formula, case, method, remark, q for all EF within the Si band gap [e]
SiO2 on Si(001) (model 3), "Si dangling bond (backed by three Si, a centre of the Pb family) with added H near the interface, 0.9 Å into the Si from interface 1", hybrid DFT (HSE06), one site in one model; shallow levels aren't counted; a lower structure may be missing, 0.00
an O vacancy near the interface of Si4O5N2 on Si(001), 0.3 Å into the amorphous Si4O5N2 from interface 1, TASK, one site in one model; shallow levels aren't counted, 0.00